monoclinic Zr4N5 (space group C2/m), V_N^{×} defect (6-fold site), calculated in a cell of 27 atoms; HISS; mean density of states in a window of roughly ±0.4 eV centred on E_F 0.210 states/eV per atom
monoclinic FePd6Zn5 (space group C2/m); r2SCAN meta-GGA; mean density of states in a window of roughly ±0.4 eV centred on E_F 0.346 states/eV per atom; electron spin polarization in an energy window around E_F -32.66 %; highest spin moment of any atom 3.396 Bohr magnetons
monoclinic Ga2AlNAs2 (space group Cm), V_As^{×} defect (next to 1 Al and 3 Ga), calculated in a cell of 36 atoms; r²SCAN-L; mean density of states in a window of roughly ±0.4 eV centred on E_F 0.096 states/eV per atom
tetragonal CaLa2Zn3 (space group P4/mmm); vdW-DF3-opt2; mean density of states in a window of roughly ±0.4 eV centred on E_F 0.840 states/eV per atom
triclinic Ge3Sb2Se3Te3 (space group P1), V_Te^{×} defect (next to 6 Sb), calculated in a cell of 33 atoms; HSE06 hybrid DFT (remark: doubtful: the average over energy may be far from the value at the Fermi level itself, and can even change the other way); mean density of states in a window of roughly ±0.4 eV centred on E_F 0.153 states/eV per atom
hexagonal Mg14NiSn (space group P-6m2); HSE06 hybrid DFT; mean density of states in a window of roughly ±0.4 eV centred on E_F 0.308 states/eV per atom
Mo7Ni (space group Im-3m); TM; mean density of states in a window of roughly ±0.4 eV centred on E_F 0.866 states/eV per atom
MoCr4 (space group I4/m), neutral Mo vacancy, 25-atom cell; HSE06 hybrid DFT (remark: doubtful: the average over energy may be far from the value at the Fermi level itself, and can even change the other way); mean density of states in a window of roughly ±0.4 eV centred on E_F 0.527 states/eV per atom
rhombohedral BaMg2Ag2Ga2 (space group R-3m), Zn_Ga defect, sublattice concentration 1/8; r2SCAN meta-GGA; mean density of states in a window of roughly ±0.4 eV centred on E_F 0.494 states/eV per atom
trigonal CaGe2 (space group P-3m1); r²SCAN+SOC; mean density of states in a window of roughly ±0.4 eV centred on E_F 0.203 states/eV per atom
rhombohedral La8SbP3Te4 (space group R-3m), As_P defect, sublattice concentration 1/6; GGA-PBEsol; mean density of states in a window of roughly ±0.4 eV centred on E_F 0.427 states/eV per atom
monoclinic RhCu2Zn5 (space group C2/m); HSE06 hybrid DFT; mean density of states in a window of roughly ±0.4 eV centred on E_F 0.229 states/eV per atom
orthorhombic Ir6Rh6Ti3Al (space group Fmm2); HSE06 hybrid DFT; mean density of states in a window of roughly ±0.4 eV centred on E_F 0.561 states/eV per atom; alloy formation enthalpy from the Pmmm parent compounds Ir3Rh3Al2 and Ir3Rh3Ti2 -8.984 meV/atom
Sc3In2Al (space group P4/mmm); r2SCAN meta-GGA; mean density of states in a window of roughly ±0.4 eV centred on E_F 0.759 states/eV per atom
trigonal Ti2CN (space group P3m1), Sn_Ti defect (site 1 of 6), sublattice concentration 1/24; HSE06 hybrid DFT; mean density of states in a window of roughly ±0.4 eV centred on E_F 0.243 states/eV per atom
cubic MnFe15 (space group Pm-3m); GGA-PBEsol; mean density of states in a window of roughly ±0.4 eV centred on E_F 0.989 states/eV per atom; electron spin polarization in an energy window around E_F 38.12 %; highest spin moment of any atom 2.334 Bohr magnetons
MgZnBi, two-dimensional crystal; GGA-PBEsol; mean density of states in a window of roughly ±0.4 eV centred on E_F 0.231 states/eV per atom
orthorhombic La4PdSn3 (space group Pmm2), Sn_La^{×} defect (next to 2 La, 2 Pd and 5 Sn), calculated in a cell of 32 atoms; HSE03; mean density of states in a window of roughly ±0.4 eV centred on E_F 0.720 states/eV per atom
tetragonal Sc2Ti2Sn2O (space group I4/mmm); r²SCAN+rVV10+SOC; mean density of states in a window of roughly ±0.4 eV centred on E_F 0.825 states/eV per atom
triclinic HfZr4N (space group P-1); GGA-PBEsol (remark: doubtful: it relaxed to a cell whose proportions differ from the given one's by over 8%); mean density of states in a window of roughly ±0.4 eV centred on E_F 0.854 states/eV per atom; VRH shear modulus G 59.43 GPa; VRH Young's modulus 153.6 GPa; Hill-averaged Poisson ratio 0.292; polycrystalline P-wave velocity 5.027 km/s; speed of sound (shear waves, polycrystal) 2.722 km/s
rhombohedral Y3GaN (space group R-3m), Al_Ga defect, sublattice concentration 1/7; r2SCAN meta-GGA; mean density of states in a window of roughly ±0.4 eV centred on E_F 0.367 states/eV per atom
PtSeTe (space group P-3m1), neutral Te-on-Pt antisite (next to 3 Se and 3 Te), 36-atom cell; r²SCAN+SOC; mean density of states in a window of roughly ±0.4 eV centred on E_F 0.340 states/eV per atom
tetragonal CoPt6Sn (space group P4/mmm); r²SCAN+rVV10; mean density of states in a window of roughly ±0.4 eV centred on E_F 0.674 states/eV per atom; highest spin moment of any atom 2.428 Bohr magnetons
trigonal LiZrMn2Se6 (space group P-3m1), Zr_i^{×} defect, calculated in a cell of 30 atoms; r2SCAN meta-GGA; mean density of states in a window of roughly ±0.4 eV centred on E_F 0.358 states/eV per atom; electron spin polarization in an energy window around E_F 72.77 %; net spin magnetisation per cell 24.07 Bohr magnetons; highest spin moment of any atom 4.217 Bohr magnetons
Ba2CaMg3 (space group P4/mmm); HISS; mean density of states in a window of roughly ±0.4 eV centred on E_F 0.763 states/eV per atom
monoclinic LiCa2RuO6 (space group P2_1/c), V_Li^{×} defect, calculated in a cell of 40 atoms; r2SCAN meta-GGA; mean density of states in a window of roughly ±0.4 eV centred on E_F 0.346 states/eV per atom; electron spin polarization in an energy window around E_F 65.51 %; net spin magnetisation per cell 2.999 Bohr magnetons; highest spin moment of any atom 0.466 Bohr magnetons
trigonal Sc2AuGa3 (space group P3m1), Sc_Au^{×} defect, calculated in a cell of 36 atoms; HSE06 hybrid DFT; mean density of states in a window of roughly ±0.4 eV centred on E_F 0.279 states/eV per atom
monoclinic Au8In3 (space group C2/m), Sn_In defect (next to 11 Au and 1 In), sublattice concentration 1/9; r²SCAN-L; mean density of states in a window of roughly ±0.4 eV centred on E_F 0.294 states/eV per atom
triclinic Mn5Fe (space group P1); HSE06 hybrid DFT; mean density of states in a window of roughly ±0.4 eV centred on E_F 0.559 states/eV per atom
triclinic GaAl2N2As (space group P1), Fe_Ga defect (site 1 of 2), sublattice concentration 1/8; r2SCAN meta-GGA; mean density of states in a window of roughly ±0.4 eV centred on E_F 0.067 states/eV per atom; electron spin polarization in an energy window around E_F -11.87 %; net spin magnetisation per cell 3.666 Bohr magnetons; highest spin moment of any atom 3.249 Bohr magnetons
rhombohedral Be3Nb (space group R-3m), substitutional vanadium on the Nb site (16-fold site), sublattice concentration 1/12; r2SCAN meta-GGA; mean density of states in a window of roughly ±0.4 eV centred on E_F 0.291 states/eV per atom
cubic Ba2WInO6 (space group Fm-3m), Ca_Ba defect, sublattice concentration 1/8; BLYP (remark: doubtful: the average over energy may be far from the value at the Fermi level itself, and can even change the other way); mean density of states in a window of roughly ±0.4 eV centred on E_F 0.574 states/eV per atom